Calculated properties

Formula & Space group & Case & Theory & Remark & Fermi contact hyperfine parameter a of ¹¹⁵In [MHz] & Axial hyperfine parameter b for indium-115 (with A∥ = a + 2b) [MHz] \\
\hline
bixbyite In$_{2}$O$_{3}$ & Ia-3, no. 206 & Ga–Ga defect pair (GaIn–GaIn), charge +1, spin 1/2, on the In site with 6 O at a mean 2.18 Å and the In site with 6 O at a mean 2.19 Å, about C1 symmetry, nucleus: In with 6 O at 2.12 to 2.31 Å, 2.31 Å from the atom with the most spin & DD-PBE0 on HSE06 geometries & the isotropic part lacks core polarization & -46.8 & -2.18 \\